Within transition-state theory on r²SCAN+rVV10 (no better than guessing on published processes), the initial uptake of tricarbonyl(trimethylenemethane)ruthenium after the inhibitor butyltrihydroxysilane (100 Pa; a full layer wherever it stays) on TiN(100) (bare) vs. a-Si3N4 (NH2: 4.3 nm⁻², NH: 4.3 nm⁻²) (precursor pressure at the surface 10 Pa) (remark: this method missed its lab check on sticking probabilities; first steps on ideal surfaces, not a film's selectivity; one patch of a glass that a learned potential made; the slab has a lower form; this approach missed its lab check on selectivity; uptake on Si3N4 is rough; uptake on TiN(100) may be too low) is found to have a log₁₀ of the uptake-rate ratio of TiN(100) to Si3N4 at 150 °C of -75.4, a log₁₀ of the uptake-rate ratio of TiN(100) to Si3N4 at 250 °C of -61.4 and a log₁₀ of the uptake-rate ratio of TiN(100) to Si3N4 at 350 °C of -51.9.